Calculated properties

[PBEsol] La2AgP2O in C2/m, monoclinic, Hg_Ag, 1 in 6: ΔE_sub = 0.58 eV
[optB88-vdW] W5Mo7 in P2/m, monoclinic, Pb_Mo (site 4 of 4), 1 in 14 (remark: doubtful: it includes the strain energy of another functional's geometry): ΔE_sub = 3.05 eV
[LAK] YAu2Si2 in I4/mmm, tetragonal, Sb_Si, 1 in 10 (remark: doubtful: it includes the strain energy of another functional's geometry): ΔE_sub = 0.78 eV
[PET-MAD-S 1.6+D3(BJ) (machine-learned potential)] Bi5SbSe2Te7 in P1, P substituting for Se (next to 6 Bi), 1 in 4: ΔE_sub = 1.51 eV
[BEEF-vdW] SiTe in R-3m, rhombohedral, Ni_Si, 1 in 14: ΔE_sub = 0.10 eV
[HSE06] Ta4AlGe in P4/mcc, Ti substituting for Ta, 1 in 16: ΔE_sub = -0.28 eV
[r2SCAN+rVV10] TiGe3O8 in Pmmm, orthorhombic, Ga_Ge (site 2 of 3), 1 in 9: ΔE_sub = 1.28 eV
[PET-MAD-S 1.6 (machine-learned potential)] Ba2InGa3Ge4 in P-4m2, tetragonal, Cd_In, 1 in 4: ΔE_sub = -0.22 eV
[r2SCAN] Ta3Mo2Rh in P4/mmm, tetragonal, W_Mo, 1 in 8: ΔE_sub = 0.25 eV
[PBEsol] AgCu7 in Cmmm, orthorhombic, Li_Ag, 1 in 4: ΔE_sub = -0.41 eV
[LDA] Ca5GaGe2 in I4/mcm, tetragonal, In_Ga, 1 in 4 (remark: doubtful: it includes the strain energy of another functional's geometry): ΔE_sub = -0.31 eV
[AM05] tetragonal InTe, Nb_In (10-fold site), 1 in 16 (remark: doubtful: it includes the strain energy of another functional's geometry): ΔE_sub = 2.29 eV
[PET-OMat-S (machine-learned potential)] VTa2NbC4 in R-3m, Mo substituting for Nb, 1 in 4: ΔE_sub = 1.24 eV
[MACE-MPA-0 (machine-learned potential)] TaMoN in P4/nmm, tetragonal, Sb_Mo, 1 in 8: ΔE_sub = 2.18 eV
[PBEsol] TiNbMo2 in P4/mmm, tetragonal, Ag_Mo, 1 in 16 (remark: doubtful): ΔE_sub = 0.38 eV
[r2SCAN+rVV10] Pt9Zn2Sn in P4/mmm, tetragonal, Cu_Pt (site 1 of 4), 1 in 18: ΔE_sub = 0.07 eV
[r2SCAN] NbPt2 in Immm, orthorhombic, Ag_Nb, 1 in 9: ΔE_sub = 2.80 eV
[PBEsol] Zr2Ti3Ni2 in C2/m, monoclinic, Ag_Ni, 1 in 8: ΔE_sub = 1.37 eV
[PBEsol] MgAl2O4 in I41/amd, As substituting for O, 1 in 16: ΔE_sub = 9.49 eV
[r2SCAN] Ti4MoC4N in R-3m, rhombohedral, W_Mo, 1 in 4: ΔE_sub = -0.01 eV
[BEEF-vdW] TiTaCo3Cu in R3m, rhombohedral, Hf_Ti, 1 in 4 (remark: doubtful: it includes the strain energy of another functional's geometry): ΔE_sub = -0.25 eV
[optB88-vdW] ZrMo2VS8 in Pmm2, orthorhombic, As_S (next to 2 Mo and 1 V), 1 in 16 (remark: doubtful: it includes the strain energy of another functional's geometry): ΔE_sub = 1.94 eV
[PBEsol] rhombohedral double perovskite Ba2BiTaO6, Ge_Ta, 1 in 4: ΔE_sub = 5.82 eV
[HSE06] L12 TaRh3, Mo_Ta, 1 in 8: ΔE_sub = 2.13 eV